DFT results

A Ga atom (bonded to 4 O; 3.79 Å from the defect) at interstitial H (charge +1; as a hydroxyl; nearest metals Ga at 2.3 Å, Ga at 2.6 Å, Ga at 2.7 Å, Ga at 3.1 Å and Ga at 3.3 Å) in amorphous ternary oxide containing gallium and zinc in a mole ratio of 2 to 1 was studied in r²SCAN (remark: not checked against measurements; a learned potential made the glass; includes a lasting rearrangement of the glass; without the cell's charged background, about 0.2 eV higher per unit of positive charge; with the core hole its sign may differ), where its initial-state Ga 1s binding-energy shift (relative to its element's mean in the defect-free film) equals 0.41 eV and its initial-state Ga 1s binding-energy shift (relative to the same atom without the defect) equals -0.03 eV. Within r²SCAN, a Ga atom (bonded to 4 O; 3.08 Å from the defect) at an O vacancy holding one H (charge -1; as H on metal; the missing O was bonded to 1 In and 2 Ga; nearest metals Ga at 1.9 Å, Ga at 1.9 Å, Zn at 3.0 Å, Ga at 3.1 Å and Ga at 3.2 Å) in amorphous In-Ga-Zn-O (In:Ga:Zn = 1:2:1) (remark: not checked against measurements; a learned potential made the glass; it may ionize in a larger cell; metals trap two of the electrons, and in HSE06 such forms are almost never as stable as charge +1; includes a lasting rearrangement of the glass; without the cell's charged background, about 0.2 eV higher per unit of positive charge; with the core hole its sign may differ) is found to have an initial-state Ga 1s binding-energy shift (relative to its element's mean in the defect-free film) of 0.15 eV and an initial-state Ga 1s binding-energy shift (relative to the same atom without the defect) of 0.02 eV. A Ga atom (with a share of the trapped electrons; neighbours O at 1.86, 1.90 and 1.94 Å; nearest metal Ga at 2.48 Å; 3.92 Å from the defect) at interstitial H (charge -1; as a hydroxyl; nearest metals Ga at 2.4 Å, Ga at 2.5 Å, Ga at 2.5 Å, Ga at 2.7 Å and Ga at 2.9 Å) in amorphous ternary oxide containing gallium and zinc in a mole ratio of 5 to 1 was studied in r²SCAN (remark: not checked against measurements; a learned potential made the glass; metals trap two of the electrons; includes a lasting rearrangement of the glass; without the cell's charged background, about 0.2 eV higher per unit of positive charge; with the core hole its sign may differ), where its initial-state Ga 1s binding-energy shift (relative to its element's mean in the defect-free film) equals 0.14 eV and its initial-state Ga 1s binding-energy shift (relative to the same atom without the defect) equals 0.29 eV. A Ga atom (bonded to 5 O; 3.95 Å from the defect) at an O vacancy holding one H (charge -1; as H on metal; the missing O was bonded to 2 In and 1 Ga; nearest metals Ga at 1.7 Å, In at 1.8 Å, In at 2.2 Å, Ga at 3.1 Å and Ga at 3.4 Å) in amorphous In-Ga-Zn-O (In:Ga:Zn = 3:2:1) was studied in r²SCAN (remark: not checked against measurements; a learned potential made the glass; it may ionize in a larger cell; metals trap two of the electrons, and in HSE06 such forms are almost never as stable as charge +1; without the cell's charged background, about 0.2 eV higher per unit of positive charge; with the core hole its sign may differ), where its initial-state Ga 1s binding-energy shift (relative to its element's mean in the defect-free film) equals -0.22 eV and its initial-state Ga 1s binding-energy shift (relative to the same atom without the defect) equals -0.10 eV. Within r²SCAN, a Ga atom (bonded to 4 O; 3.38 Å from the defect) at an O vacancy holding two H (charge +2; as one H on metal and a hydroxyl; the missing O was bonded to 2 In and 2 Ga; nearest metals Ga at 1.9 Å, Ga at 2.4 Å, In at 2.5 Å, In at 3.0 Å and In at 3.4 Å) in amorphous In-Ga-Zn oxide (In:Ga:Zn = 2:3:1) (remark: not checked against measurements; a learned potential made the glass; without the cell's charged background, about 0.2 eV higher per unit of positive charge; with the core hole its sign may differ) is found to have an initial-state Ga 1s binding-energy shift (relative to its element's mean in the defect-free film) of 0.35 eV and an initial-state Ga 1s binding-energy shift (relative to the same atom without the defect) of 0.26 eV. Within r²SCAN, a Ga atom (bonded to 5 O; 2.72 Å from the defect) at interstitial H (charge +1; as a hydroxyl; nearest metals In at 2.4 Å, In at 2.4 Å, In at 2.7 Å, Ga at 2.7 Å and Ga at 2.9 Å) in amorphous ternary oxide containing indium and gallium in a mole ratio of 2 to 1 (remark: not checked against measurements; a learned potential made the glass; without the cell's charged background, about 0.2 eV higher per unit of positive charge; with the core hole its sign may differ) is found to have an initial-state Ga 1s binding-energy shift (relative to its element's mean in the defect-free film) of -0.13 eV and an initial-state Ga 1s binding-energy shift (relative to the same atom without the defect) of 0.00 eV. Within r²SCAN, a Ga atom (bonded to 4 O; 3.07 Å from the defect) at an O vacancy holding two H (charge +2; as one H on metal and a hydroxyl; the missing O was bonded to 2 In and 2 Zn; nearest metals In at 1.9 Å, Zn at 2.1 Å, Zn at 2.2 Å, Ga at 3.1 Å and In at 3.2 Å) in amorphous In-Ga-Zn-O (In:Ga:Zn = 1:1:4) (remark: not checked against measurements; a learned potential made the glass; without the cell's charged background, about 0.2 eV higher per unit of positive charge; with the core hole its sign may differ) is found to have an initial-state Ga 1s binding-energy shift (relative to its element's mean in the defect-free film) of 0.11 eV and an initial-state Ga 1s binding-energy shift (relative to the same atom without the defect) of 0.16 eV. A Ga atom (neighbours O at 1.86, 1.89 and 1.93 Å; H at 1.53 Å; nearest metal Ga at 3.12 Å; 1.53 Å from the defect) at interstitial H (charge -1; as H on metal; nearest metals Ga at 1.5 Å, Ga at 2.7 Å, Ga at 2.8 Å, Ga at 2.9 Å and Ga at 3.1 Å) in amorphous ternary oxide containing indium and gallium in a mole ratio of 1 to 5 was studied in r²SCAN (remark: not checked against measurements; a learned potential made the glass; usually not the lowest form at this charge; without the cell's charged background, about 0.2 eV higher per unit of positive charge; with the core hole its sign may differ), where its initial-state Ga 1s binding-energy shift (relative to its element's mean in the defect-free film) equals -0.08 eV and its initial-state Ga 1s binding-energy shift (relative to the same atom without the defect) equals -0.59 eV. A Ga atom (bonded to 5 O; 2.72 Å from the defect) at interstitial H (charge +1; as a hydroxyl; nearest metals In at 2.5 Å, In at 2.5 Å, In at 2.7 Å, Ga at 2.7 Å and Ga at 2.7 Å) in amorphous In-Ga oxide (In:Ga = 1:2) was studied in r²SCAN (remark: not checked against measurements; a learned potential made the glass; without the cell's charged background, about 0.2 eV higher per unit of positive charge; with the core hole its sign may differ), where its initial-state Ga 1s binding-energy shift (relative to its element's mean in the defect-free film) equals -0.05 eV and its initial-state Ga 1s binding-energy shift (relative to the same atom without the defect) equals 0.27 eV. A Ga atom (neighbours O at 1.91, 1.92, 1.95 and 1.96 Å; H at 1.66 Å; nearest metal Ga at 3.17 Å; 1.66 Å from the defect) at interstitial H (charge -1; as H on metal; nearest metals Ga at 1.7 Å, In at 1.9 Å, Zn at 2.8 Å, Zn at 2.9 Å and Zn at 3.2 Å) in amorphous In-Ga-Zn oxide (In:Ga:Zn = 1:1:2) was studied in r²SCAN (remark: not checked against measurements; a learned potential made the glass; usually not the lowest form at this charge; without the cell's charged background, about 0.2 eV higher per unit of positive charge; with the core hole its sign may differ), where its initial-state Ga 1s binding-energy shift (relative to its element's mean in the defect-free film) equals 0.19 eV and its initial-state Ga 1s binding-energy shift (relative to the same atom without the defect) equals -0.10 eV. A Ga atom (bonded to 3 O and 1 H; to 4 O without the defect; 1.70 Å from the defect) at an O vacancy holding two H (charge +2; as one H on metal and a hydroxyl; the missing O was bonded to 2 Ga and 1 Zn; nearest metals Ga at 1.8 Å, Ga at 1.9 Å, Zn at 2.6 Å, Zn at 3.2 Å and Ga at 3.4 Å) in amorphous In-Ga-Zn-O (In:Ga:Zn = 1:3:6) was studied in r²SCAN (remark: not checked against measurements; a learned potential made the glass; without the cell's charged background, about 0.2 eV higher per unit of positive charge; with the core hole its sign may differ), where its initial-state Ga 1s binding-energy shift (relative to its element's mean in the defect-free film) equals 0.79 eV and its initial-state Ga 1s binding-energy shift (relative to the same atom without the defect) equals 0.72 eV. Within r²SCAN, a Ga atom (bonded to 4 O; 2.98 Å from the defect) at an O vacancy with one H 2.1 Å away (charge -1; as H on metal; the missing O was bonded to 2 In, 1 Ga and 1 Zn; the metals nearest to the vacant site are In at 1.3 Å, In at 2.1 Å, Ga at 2.3 Å, Zn at 2.7 Å and Ga at 3.4 Å) in a-InGaZnO4 (cooling rate 3 K/ps) (remark: not checked against measurements; a learned potential made the glass; metals trap two of the electrons, and in HSE06 such forms are almost never as stable as charge +1; without the cell's charged background, about 0.2 eV higher per unit of positive charge; with the core hole its sign may differ) is found to have an initial-state Ga 1s binding-energy shift (relative to its element's mean in the defect-free film) of -0.11 eV and an initial-state Ga 1s binding-energy shift (relative to the same atom without the defect) of -0.20 eV. A Ga atom (bonded to 4 O; 3.22 Å from the defect) at interstitial H (charge +1; as a hydroxyl; nearest metals Ga at 2.3 Å, In at 2.8 Å, Ga at 3.0 Å, Zn at 3.1 Å and Ga at 3.2 Å) in amorphous In-Ga-Zn-O (In:Ga:Zn = 1:4:1) was studied in r²SCAN (remark: not checked against measurements; a learned potential made the glass; includes a lasting rearrangement of the glass; without the cell's charged background, about 0.2 eV higher per unit of positive charge; with the core hole its sign may differ), where its initial-state Ga 1s binding-energy shift (relative to its element's mean in the defect-free film) equals -0.48 eV and its initial-state Ga 1s binding-energy shift (relative to the same atom without the defect) equals -0.03 eV. Within r²SCAN, a Ga atom (neighbours O at 1.85, 1.89, 1.96 and 2.24 Å; H at 1.60 Å; nearest metal Ga at 2.89 Å; 1.6 Å from the defect) at an O vacancy holding one H (charge +1; as H on metal; the missing O was bonded to 2 Ga and 1 Zn; nearest metals Ga at 1.8 Å, Zn at 2.0 Å, Ga at 3.1 Å, Ga at 3.5 Å and Zn at 3.6 Å) in amorphous ternary oxide containing gallium and zinc in a mole ratio of 1 to 1 (remark: not checked against measurements; a learned potential made the glass; without the cell's charged background, about 0.2 eV higher per unit of positive charge; with the core hole its sign may differ) is found to have an initial-state Ga 1s binding-energy shift (relative to its element's mean in the defect-free film) of 0.43 eV and an initial-state Ga 1s binding-energy shift (relative to the same atom without the defect) of 0.23 eV. A Ga atom (bonded to 4 O; 3.45 Å from the defect) at an O vacancy holding two H (charge +2; as one H on metal and a hydroxyl; the missing O was bonded to 1 Ga and 3 Zn; nearest metals Ga at 1.7 Å, Zn at 2.1 Å, Zn at 2.3 Å, Zn at 2.9 Å and Ga at 3.4 Å) in amorphous ternary oxide containing gallium and zinc in a mole ratio of 1 to 2 was studied in r²SCAN (remark: not checked against measurements; a learned potential made the glass; without the cell's charged background, about 0.2 eV higher per unit of positive charge; with the core hole its sign may differ), where its initial-state Ga 1s binding-energy shift (relative to its element's mean in the defect-free film) equals -0.03 eV and its initial-state Ga 1s binding-energy shift (relative to the same atom without the defect) equals 0.16 eV. Within r²SCAN, a Ga atom (neighbours O at 1.84, 1.86 and 1.87 Å; H at 1.62 Å; nearest metal Zn at 3.04 Å; 1.62 Å from the defect) at an O vacancy holding one H (charge -1; as H on metal; the missing O was bonded to 2 Ga and 1 Zn; nearest metals Ga at 1.6 Å, Zn at 2.0 Å, Ga at 2.9 Å, Zn at 3.0 Å and Zn at 3.3 Å) in amorphous ternary oxide containing gallium and zinc in a mole ratio of 1 to 5 (remark: not checked against measurements; a learned potential made the glass; metals trap two of the electrons, and in HSE06 such forms are almost never as stable as charge +1; without the cell's charged background, about 0.2 eV higher per unit of positive charge; with the core hole its sign may differ) is found to have an initial-state Ga 1s binding-energy shift (relative to its element's mean in the defect-free film) of 0.66 eV and an initial-state Ga 1s binding-energy shift (relative to the same atom without the defect) of 0.49 eV.